First-principles data

Compound	Space group	System	Functional	Remark	Result
iridium(IV) oxide	P4$_2$/mnm, tetragonal	substitutional Mg on the Ir site (MgIr)	RPBE on r²SCAN geometries	not checked against measurements	solution energy (against bulk Mg and bulk Ir) -4.15 eV
amorphous In-Ga-Zn oxide (In:Ga:Zn = 5:1:6)	-	In atom (bonded to 5 O; 2.85 Å from the defect) at an O vacancy holding one H (charge -1; as H on metal; the missing O was bonded to 3 In and 1 Ga; nearest metals In at 2.2 Å, In at 2.6 Å, Ga at 2.7 Å, In at 2.8 Å and In at 3.3 Å)	r²SCAN	not checked against measurements; a learned potential made the glass; it may ionize in a larger cell; metals trap two of the electrons, and in HSE06 such forms are almost never as stable as charge +1; without the cell's charged background, about 0.2 eV higher per unit of positive charge; with the core hole its sign may differ	initial-state In 1s binding-energy shift (relative to its element's mean in the defect-free film) 0.26 eV; initial-state In 1s binding-energy shift (relative to the same atom without the defect) 0.48 eV
AlOs	Pm$\bar{3}$m, cubic	vacancy-assisted Cd migration, replacing aluminum, with an aluminum-site vacancy as its partner	RPBE on r²SCAN geometries	not checked against measurements; an upper bound; activation energies built on it missed their lab check	migration barrier (in all three dimensions) 3.75 eV; top of the highest hop in which the guest moves (above the lowest guest-vacancy pair) 3.57 eV
elemental silicon-I	-	Cl substitutional (ClSi), q = +2, 1 unpaired spin, defect density 1e20 cm⁻³, without phonon-carrier scattering	r²SCAN + T-matrix and Boltzmann transport	this method missed its lab check on dopants that give free carriers; leaves out scattering by the defect's spin or reorientation; rough, as an atom is too loosely held to be harmonic; its structure depends on the supercell's size	reduction of the lattice thermal conductivity at 300 K 73 %; added thermal resistivity at 300 K 16 m K/kW
rock-salt AlN co-doped with 8.33 at.% Li and 8.33 at.% Ta (cation basis)	-	zero external stress, random alloy modelled by one Al$_{40}$Li$_4$Ta$_4$N$_{48}$ SQS	HSE06 on r²SCAN+rVV10 geometries	the same calculation in r2SCAN+rVV10 missed its lab check	energy relative to the wurtzite phase 93.6 meV per formula unit
zinc-blende indium monophosphide	-	N–S complex (NP–SP), charge +1, Cs symmetry, local vibrational mode: the 2nd highest of 3	HSE06 at r²SCAN's lattice	-	harmonic wavenumber (64-site cell, one k-point) 440 cm-1
NH$_2$/NH-terminated β-Si$_3$N$_4$(0001) (6.0 and 6.0 nm⁻², respectively)	-	reaction N-Ta(NH2)2(NMe2)2* + NH3 → N-Ta(NH2)3(NMe2)* + HNMe2 (co-reactant's ligand exchange; following N-H* + Ta(NMe2)5 → N-Ta(NMe2)4* + HNMe2 and then N-Ta(NMe2)4* + NH3 → N-Ta(NH2)(NMe2)3* + HNMe2 and then N-Ta(NH2)(NMe2)3* + NH3 → N-Ta(NH2)2(NMe2)2* + HNMe2; the grafted Ta is bonded to one NH of the surface), simulation box cross-sectional area: 1.50 nm2	transition-state theory on HSE06-D3(BJ)//r²SCAN+rVV10	r2SCAN+rVV10 missed its lab check on barriers	log10 of the rate of crossing the barrier in s⁻¹ (from the gas at 1 Torr, per free site, 100 °C) -4.1; log10 of the rate of crossing the barrier in s⁻¹ (from the gas at 1 Torr, per free site, 200 °C) -2.8; log10 of the rate of crossing the barrier in s⁻¹ (from the gas at 1 Torr, per free site, 300 °C) -2.0; log10 of the rate of crossing the barrier in s⁻¹ (from the gas at 1 Torr, per free site, 400 °C) -1.3; log10 of the rate constant of crossing the barrier in s⁻¹ (from the adsorbed state, 100 °C) 0.7; log10 of the rate constant of crossing the barrier in s⁻¹ (from the adsorbed state, 200 °C) 2.9
a-SiO$_2$ with an areal fluorine density of 4.1×10¹⁴ cm⁻²	-	etch step (*O)SiF3 + CF3(g) → *O• + SiF3(CF3)(g) (CF3• breaking the last Si-O back bond, from the Si side; once the site has reacted with 2 HF), four-coordinate silicon site, initial bond distances 1.56, 1.57 and 1.57 Å to fluorine and 1.60 Å to oxygen, 1.45 nm² cell	rev-vdW-DF2//r²SCAN+rVV10	r2SCAN+rVV10 missed its lab check on barriers; a lower path may exist; one patch of a glass that a learned potential made; one site of one small amorphous model; other bonds change too; semilocal DFT tends to lower or remove radicals' barriers; the surface is metastable, as it has a lower form	reverse barrier (from the adsorbed products) 0.24 eV; overall barrier (largest rise from any state to a later one, desorption included) 2.81 eV
a Si dangling bond (backed by two O and one Si) with added O near the interface of SiO2 on Si(001) (model 2)	-	0.9 Å into the amorphous SiO2 from interface 1	HSE	one site in one model; the passivant also bonds to other atoms; this method missed its lab check	isotropic Si-29 hyperfine coupling of the atom with the most spin (charge state 0) -262.4 MHz
surface step Si$_2$H$_6$* + Br* → SiH$_3$SiH$_2$* + HBr* on Si-terminated tetragonal MoSi$_2$(112) with 6.5 Br per nm² already adsorbed	-	slab area 1.24 × 10⁻¹⁴ cm² per cell	r²SCAN+rVV10//rev-vdW-DF2	the same calculation in rev-vdW-DF2 missed its lab check on clean surfaces' barriers; the layer has a lower arrangement that the search missed; the barrier may be too high, as the path starts above the reactants' lowest state; the surface itself rearranges; the layer rearranges into a higher form than its reference, and a lower one may exist	energy of the transition state less that on the clean surface, both relative to the gas 1.37 eV
carbon	Fd$\bar{3}$m, cubic	Ge-vacancy complex (GeC–VC), charge +1, spin 1/2, about C2h symmetry, nucleus: C with 3 C at 1.51 to 1.52 Å and 1 Ge at 2.04 Å, 2.76 Å from the atom with the most spin, mean of 4 alike	HSE	-	isotropic ¹³C hyperfine coupling a 25.4 MHz; axial ¹³C hyperfine coupling b (A∥ = a + 2b) 8.87 MHz; net spin on the atom (in its Voronoi cell) 0.073 electrons; net s spin on the atom (in its PAW sphere) 0.005 electrons; net p spin on the atom (in its PAW sphere) 0.047 electrons
Si-N bond-breaking reaction in wet etching of silicon nitride by aqueous H$_3$PO$_4$ plus H$_3$O⁺ (cluster model Si(NH$_2$)$_2$(OH)-NH$_2$)	-	3 extra explicit H2O, [preassociated etchant] = 1 M, associative mechanism	ωB97M-V/SMD//B3LYP-D4	this method missed its lab check; no saddle was found, so a constrained structure stands in for it	electronic energy of the first transition state relative to the separated reactants (Si-O forms) -91.1 kJ/mol
amorphous form of Ga$_2$O$_3$	-	O atom (bonded to 3 Ga at 1.84 to 2.01 Å), no defects, quench #7	HSE06 on r²SCAN geometries	such values missed their lab check; a learned potential made the glass	quadrupole coupling C_Q of ¹⁷O 6.84 MHz
cubic indium monoarsenide	F$\bar{4}$3m, cubic	substitutional Gd on the In site (GdIn), electrically neutral, 1x10^20 defects/cc	r²SCAN + T-matrix and Boltzmann transport	this method missed its lab check; the host's gap nearly or wholly closes in this functional	mean phonon-defect scattering rate from the mass change alone (0.5 THz) 0.0095 ns⁻¹; mean phonon-defect scattering rate from the mass change alone (1 THz) 0.36 ns⁻¹; mean phonon-defect scattering rate from the mass change alone (1.5 THz) 7.6 ns⁻¹; mean phonon-defect scattering rate from the mass change alone (2 THz) 4.0 ns⁻¹
bare Rh(111)	-	ordered monolayer of the amine C10H6F17N (R-NH2 → RNH2*, R = 1H,1H,2H,2H-perfluorodecyl), 2.68 molecules per nm², 1 per cell	optB88-vdW on rev-vdW-DF2 geometries	not checked against measurements; noisy by about 0.05 eV	work function of the uncoated surface 5.46 eV
hydrolysis of the Si–N bond in the silicon nitride cluster model Si(NH$_2$)$_3$-NH$_2$ by water in aqueous solution	-	associative mechanism, in pure water, 4 extra water molecules treated explicitly	ωB97M-V/SMD//B3LYP-D4	this method missed its lab check	electronic energy of the reactant complex relative to the separated reactants -46.2 kJ/mol; electronic energy of the first transition state relative to the separated reactants (Si-O forms) 17.6 kJ/mol; electronic energy of the first intermediate relative to the separated reactants (adduct) -79.3 kJ/mol; electronic energy of the second intermediate relative to the separated reactants (adduct) -76.6 kJ/mol; electronic energy of the second transition state relative to the separated reactants (Si-N breaks) -67.0 kJ/mol; electronic energy of the product complex relative to the separated reactants -127.0 kJ/mol
beta-ZrF$_4$ (100)	-	reaction Zr* + 4 F* + 3 Hacnac(g) → Zr vacancy + ZrF(acnac)3(g) + 3 HF(g) (acnac = 4-iminopent-2-en-2-olate) at a top Zr atom (originally bonded to 6 F), periodic surface cell, 1.54 nm² in area	HSE06-D3(BJ)//r²SCAN+rVV10	r2SCAN+rVV10 missed its lab check on which materials etch	overall reaction energy per atom removed 3.51 eV
amorphous In-Zn-O with In:Zn = 1:5	-	O atom (neighbours Zn at 2.00 Å (which has 5 O), Zn at 2.01 Å (4 O), Zn at 2.11 Å (5 O), Zn at 2.12 Å (4 O), In at 2.24 Å (6 O); 3.9 Å from the defect) at interstitial H (charge -1; as H on metal; nearest metals Zn at 1.6 Å, Zn at 1.7 Å, Zn at 2.9 Å, Zn at 3.2 Å and Zn at 3.2 Å)	LAK ΔSCF on r²SCAN geometries	not checked against measurements; a learned potential made the glass; usually not the lowest form at this charge; includes a lasting rearrangement of the glass; without the cell's charged background, about 0.2 eV higher per unit of positive charge	core-level O 1s binding-energy shift (relative to its element's mean in the defect-free film) -0.17 eV
ferroelectric Pca2_1 Hf$_{0.5}$Zr$_{0.5}$O$_2$(001) film sandwiched between W(110) electrodes under short-circuit conditions	-	8 cation planes thick, ordered alloy, bcc W strained to fit the film, single domain, polarization counted from cubic fluorite, with Ge in place of all the outermost cations at its top interface, polarized toward the top interface	RPBE on r²SCAN+rVV10 geometries	not checked against measurements; an interface reacted	shift of the top interface's electron barrier from the stoichiometric interface's -0.60 eV
surface-hydroxylated (0001) α-Al$_2$O$_3$ (areal density of bridging OH = 15.3 nm⁻²)	-	Si atom (in a molecule with no bond to the surface; bonded to O and 3 C) of intact adsorbed SiMe3(OEt), at a coverage of 0.73/nm²	HSE06 ΔSCF on r²SCAN+rVV10 geometries	its lab check passed, but had no case like this	core-level Si 2p3/2 binding energy (from the vacuum level of the adsorbate-free surface, calibrated to one measured line) 105.74 eV
V_O near the a-SiO$_2$/β-Ga$_2$O$_3$($\bar{2}$01) interface	-	5.7 Å into the amorphous SiO2 from interface 1, at a site bonded to 2 Si, Fermi level at the VBM of β-Ga2O3, against O2 molecules	HISS	one site in one model; not converged with the cell's size; not checked against measurements	formation energy (charge +2) 0.93 eV
ZrSiO4	I41/amd	interstitial Ta	DD-RSH-CAM	a lower state may be missing; a charge may not be stable; this method missed its lab check on levels	emission width at 300 K (electron capture at charge +4) 0.69 eV
Ge replacing Al in the Mo(110) / a-Al$_2$O$_3$ / Mo(110) stack with 6.2 O atoms per nm² in excess	-	interface 1, 2.4 Å from the electrode's outer plane, site bound to 5 O, 8.9×10¹³ /cm²	r²SCAN	one site in one model; includes a wider rearrangement of the stack; only its sign was checked against measurements	shift of the electron barrier (positive if the effective work function rises) -0.10 eV
TiO$_2$ rutile with mixed substitutional and interstitial Zn doping (1 Ti-site Zn and 1 Zn_i per 16 f.u.)	-	T = 0 K, single domain, strain fixed at the zero-stress geometry, most favorable configuration found, SG Cm, ideal rutile cell axes, a ≤ b	GGA-PBEsol	the same calculation in r2SCAN+rVV10 missed its lab check; the rutile cell can't hold a distortion that may lower it; undoped rutile TiO2 comes out much too soft	permittivity between fields of ±1 MV/cm (along c) 171; polarization induced by 1 MV/cm (along c) 15.04 μC/cm²; energy density stored at 1 MV/cm (along c) 7.20 J/cm³
RuTi	Pm$\bar{3}$m, cubic	substitutional Sb on the Ru site (SbRu), chemical-potential range limited by precipitation of the pure elements or by vacancies forming spontaneously, without other compounds as competing phases	RPBE on r²SCAN geometries	not checked against measurements	solution energy (Ru-rich, Sb from bulk Sb) 2.22 eV; solution energy (Ti-rich, Sb from bulk Sb) 0.74 eV
rock-salt magnesium monoxide	-	substitutional Pt on the Mg site (PtMg), charge -1, spin 1/2, about D4h symmetry, nucleus: Mg with 6 O at 1.89 to 2.14 Å, 4.34 Å from the atom with the most spin, mean of 2 alike	PBEsol on HSE06 geometries	the isotropic part lacks core polarization	isotropic ²⁵Mg hyperfine coupling a 1.28 MHz; axial ²⁵Mg hyperfine coupling b (A∥ = a + 2b) 0.00 MHz
hydroxylated m-HfO$_2$($\bar{1}$11) with 2.3 terminal and 2.3 bridging OH per nm²	-	reaction O-H* + O-SiCl3* → (O)2SiCl2* + HCl (later ligand exchange; following O-H* + SiCl4 → O-SiCl3* + HCl; the grafted Si is bonded to two O of the surface), simulation box cross-sectional area: 1.31 nm2	r²SCAN+rVV10	-	highest occupied level of the slab (before the step, relative to vacuum) -7.53 eV; lowest unoccupied level of the slab (before the step, relative to vacuum) -2.98 eV
amorphous In-Zn-O with In:Zn = 1:1	-	O atom (bonded to 3 In and 1 Zn at 2.02 to 2.39 Å), no defects, quench #7	r²SCAN	such values missed their lab check; a learned potential made the glass	quadrupole coupling C_Q of ¹⁷O -2.39 MHz; field-gradient asymmetry η 0.18
a regular Si-O bond near the interface of HfO2/SiO2 on Si(110)	-	1.0 Å into the amorphous SiO2 from interface 1, the upper (110) face of Si against SiO2, total charge 0, reaction: among the atoms of Si-O + H2, a step that breaks H-H and forms O-H and Si-H	r²SCAN + transition-state theory with a kT/h prefactor	one path at one site in one model; a more direct path may be much lower; may include a change elsewhere in the stack; the reactants have a lower arrangement; not checked against measurements	log10 of the zero-point-corrected forward rate per second (at 125 °C) -5.2; log10 of the zero-point-corrected forward rate per second (at 400 °C) 2.4
clean Au(111)	-	ordered monolayer of the carboxylic acid C13H23F3O2 (R-COOH → RCOO* + ½ H2, R = 12,12,12-trifluorododecyl)	optB88-vdW on rev-vdW-DF2 geometries	not checked against measurements; without the herringbone reconstruction; a small difference, which magnifies errors	reaction energy per added molecule (on going from 3.43 to 3.92 per nm², negative if favourable) -0.9 eV; reaction energy per added molecule (on going from 3.92 to 4.58 per nm², negative if favourable) -1.9 eV
interstitial O near the interface of SiO2 on Si0.75Ge0.25(001) strained to Si	-	3.7 Å into the amorphous SiO2 from interface 2, bonded to 1 O + 1 Si at charge 0, bonded to 2 Si at charge -2, Fermi level at the VBM of Si0.75Ge0.25, against O2 molecules	HSE	one site in one model; the defect moves or rebonds away from this site; not checked against measurements	formation energy (charge -2) 1.96 eV
zinc-blende gallium monoarsenide	-	O–H complex (O$_{As}$–H$_{i}$), charge +1, spin 1/2, about Cs symmetry, nucleus: O with 1 H at 0.99 Å and 2 Ga at 2.02 to 2.03 Å, part of the defect, 3.24 Å from the atom with the most spin	HSE	this charge is never the stable one	isotropic ¹⁷O hyperfine coupling a -91.9 MHz; axial ¹⁷O hyperfine coupling b (A∥ = a + 2b) -9.48 MHz; quadrupole coupling eQVzz/h of ¹⁷O 7.02 MHz; field-gradient asymmetry η 0.36; net spin on the atom (in its Voronoi cell) 0.059 electrons; net s spin on the atom (in its PAW sphere) 0.010 electrons